1. NiSi2 (space group Fm-3m, #225), V(Si): r2SCAN (remark: this method missed its lab check on diffusion in compounds; which defect holds an off-stoichiometry is unsure) activation energy for diffusion (formation + migration), stoichiometric crystal at 300 °C 2.00 eV
2. IrSi (space group Pnma), Ir vacancy: r2SCAN (remark: this method missed its lab check on diffusion in compounds; the perfect crystal would probably distort at 0 K; a lower path may exist; the crystal distorts easily, so it may depend on the cell; may not be converged with the cell's size) total activation enthalpy of diffusion along [100], ΔHf + ΔHm, at stoichiometry and 300 °C 4.81 eV, activation energy for diffusion along b (formation + migration), stoichiometric crystal at 300 °C 4.72 eV, activation enthalpy for diffusion parallel to c, ΔHf + ΔHm, at stoichiometry and 300 °C 4.89 eV
3. Ru2Si (space group Pnma), Si on Ru's site paired with one Ru vacancy: r2SCAN (remark: this method missed its lab check on diffusion in compounds; a lower path may exist) activation enthalpy for diffusion parallel to c, ΔHf + ΔHm, at stoichiometry and 300 °C 3.74 eV
4. IrAl (space group Pm-3m, #221), V(Ir): PBEsol (remark: the same calculation in r2SCAN missed its lab check on diffusion in compounds; pairs of vacancies form at almost no cost in this crystal) activation energy for diffusion (formation + migration), stoichiometric crystal at 300 °C 4.66 eV